Calculations on ferroelectric orthorhombic HfO2 (strained +2.25% in shear between [010] and [001]) with DFT-HSE06 yield a mean NN distance of 2.062 angstrom, a minimum first-shell coordination distance d_min of Hf of 2.027 angstrom and a first-shell Hf bond distance (max.) of 2.262 angstrom.

With DFT-r2SCAN, we obtain for C4Hf5O (R-3m) (under uniaxial strain of -2% in the [11-20] direction) a calculated bandgap of 0.00 eV.

With MACE-MPA-0+D3(BJ) (machine-learned potential), we obtain for C4H5NO4Se (P-1) a K0 of 15 GPa.

With PET-OMat-S (machine-learned potential), we obtain for AsCaFePRh (Imm2) a formation enthalpy of -0.76 eV/atom.

Calculations on TiNb2 intermetallic (Cmcm) (+2% (100) biaxial strain) with DFT-HSE06 yield a calculated bandgap of 0.00 eV.

Calculations on Ti5Mo4Fe intermetallic (P4/mmm) with DFT-PBEsol yield a volume of 14.7 Å³ per atom.

With optB88-vdW, we obtain for magnesium cobalt sulfide (Mg5CoS6) (C2/m) an electronic density of states near the Fermi level (within about 0.4 eV) of 0.473 states/eV per atom, a spin polarization P close to the Fermi level of -40.93 % and a largest atomic spin magnetic moment of 2.254 μB.

With DFT-PBEsol, we obtain for CsAgC2 (P42/mmc) a G_VRH of 11.03 GPa, a Hill-averaged Young's modulus of 28.76 GPa, an elastic tensor component C11 of 140.8 GPa, an elastic tensor component C12 of 4.32 GPa and an elastic tensor component C13 of 6.54 GPa.